DFT results

BaSe2S in P-42_1m, tetragonal
functional: r2SCAN meta-GGA
remark: signs depend on the cell's orientation
second-harmonic coefficient (d14): -3.30 pm/V

Ag2HgGeTe2S2 in C2, monoclinic
functional: r2SCAN+SOC
remark: The undoped crystal's own electrons and holes change the coefficient by 10 μV/K or more up to 10¹⁹ per cm³ at 600 K and up to 10²⁰ at 900 K, and the second set's often at heavier doping and lower temperature too. Those values, of which some even have their sign reversed, hang on the gap, and on giving electrons and holes the same relaxation time. r2SCAN usually makes a gap too narrow. HSE06 gives these bands a gap of 0.75 eV
undoped carriers of each sign (300 K): 6.9e+15 per cm³
undoped carriers of each sign (600 K): 6.4e+17 per cm³
undoped carriers of each sign (900 K): 4.5e+18 per cm³